crystal; space group; case; functional; remark; result
cubic perovskite STO; -; Cu-on-Sr substitution; DD-RSH-CAM; The perfect crystal gains by a distortion that a defect or a carrier set off in another calculation, so it is probably unstable at 0 K, and these numbers are for the undistorted form; "0–0 transition energy for hole capture starting from charge state -1 3.62 eV; Franck–Condon shift for hole capture at charge -1 2.12 eV; average phonon energy ⟨ħω⟩ for hole trapping at a defect of charge -1 40 meV; classical hole capture barrier (q = -1) 0.27 eV; luminescence peak if a centre of charge -1 captures a hole radiatively 1.51 eV; emission FWHM at 300 K for hole capture in charge state -1 0.85 eV"
KDyS₂; R3̄m; Dy vacancy; r²SCAN+rVV10 with HSE06 band edges; further charges may be stable; "zero-phonon line for electron capture in charge state -2 1.62 eV; Franck–Condon relaxation energy on electron trapping by the -2 charge state 0.57 eV; mean phonon energy of the q → q − 1 electron-capture transition with q = -2 23 meV; Huang–Rhys factor S (lower bound, electron capture, q = -2) 24.8; classical NMP barrier (e⁻ capture, initial charge state -2) 0.48 eV; luminescence peak if a centre of charge -2 captures an electron radiatively 1.05 eV"